Computed values

Cs₃P₇ (P4₁, tetragonal) by r2SCAN -> heat of formation -0.56 eV atom⁻¹
MgTi₂B₆ (P6/mmm, hexagonal) by r2SCAN -> heat of formation -0.80 eV atom⁻¹
KNH₂ (P2₁/m, monoclinic) by r2SCAN -> K0 19 GPa
AlVO₄ (P1̄, triclinic) by r2SCAN -> V/N 11.8 Å^3/atom